formula, case, method, remark, areal density of N(film)–Ru(electrode) contacts [per nm²], minimum N(film)–Ru(electrode) interatomic distance d_min [Å], mean contact distance d(N_film–Ru_electrode) [Å], areal density of Ga(film)–O(electrode) contacts [per nm²], minimum Ga(film)–O(electrode) interatomic distance d_min [Å], mean contact distance d(Ga_film–O_electrode) [Å]
zero-bias (short-circuit) wurtzite GaN(0001) capacitor with two RuO2-terminated SrRuO3(001) contacts, "8 cation planes thick, cubic perovskite SrRuO3 strained to fit the film, single domain, at the interface that the polarization points away from", r2SCAN+rVV10, not checked against measurements; an electrode reconstructed; an interface reacted, 7.6, 1.79, 2.06, 3.8, 1.86, 1.88